Compound; Symmetry; Case; Method; Remark; Maximum drift velocity of electrons [10⁷ cm/s]; Field at which electrons reach 90% of their maximum velocity [kV/cm]; Field at the electrons' peak velocity [kV/cm]; Fall of the electrons' velocity between the field of its maximum and twice that field [%]; Drift velocity of electrons at 100 kV/cm [10⁷ cm/s]; Mean energy of electrons at 100 kV/cm [eV]
AsBeLiSe2Si; C222_1, #20; bands: hse06, direction: fastest, kelvin: 300, field: 100, length: 50; ensemble Monte Carlo (on r2SCAN's valleys corrected by HSE06); with couplings borrowed from higher states; 1.32; 82; 120; 22; 1.29; 0.124